Simulation summary

Task: estimate the CHGNet 0.3.0 (machine-learned potential) result for tetragonal NaAgAl₂S₄ in I4̄ (+2% (001) biaxial strain) (remark: without LO-TO splitting).
Answer: highest zone-center phonon 343 cm⁻¹

Task: estimate the PET-OMAD-S (machine-learned potential) result for TiPdAl in P63/mmc (remark: without LO-TO splitting).
Answer: highest zone-center phonon 326 cm⁻¹

Task: estimate the DFT-PBEsol result for tetragonal Ni₂CuIn in I4̄m2 (remark: without LO-TO splitting).
Answer: highest zone-center phonon 245 cm⁻¹

Task: estimate the PET-OMat-S (machine-learned potential) result for orthorhombic Ta₅Ru in Cmmm (remark: without LO-TO splitting).
Answer: highest zone-center phonon 190 cm⁻¹